Simulation summary

AlMnSb2O6 [P1] / r2SCAN+rVV10, from the elastic constants / polycrystalline longitudinal sound velocity: 4.13 km s⁻¹ / transverse elastic wave velocity vt of the polycrystalline material: 2.43 km s⁻¹ / Debye temperature θD calculated from elastic constants: 278 K
ordered K0.5Li0.5NO3 [R-3] / r2SCAN, from the elastic constants / polycrystalline longitudinal sound velocity: 4.57 km s⁻¹ / transverse elastic wave velocity vt of the polycrystalline material: 2.41 km s⁻¹ / Debye temperature θD calculated from elastic constants: 328 K
Ce3Np2O10 [R-3m] / r2SCAN, from the elastic constants / polycrystalline longitudinal sound velocity: 5.84 km s⁻¹ / transverse elastic wave velocity vt of the polycrystalline material: 2.91 km s⁻¹ / Debye temperature θD calculated from elastic constants: 400 K
SnBaTl4Te4 [R-3m] / r2SCAN+rVV10, from the elastic constants / polycrystalline longitudinal sound velocity: 2.39 km s⁻¹ / transverse elastic wave velocity vt of the polycrystalline material: 1.29 km s⁻¹ / Debye temperature θD calculated from elastic constants: 128 K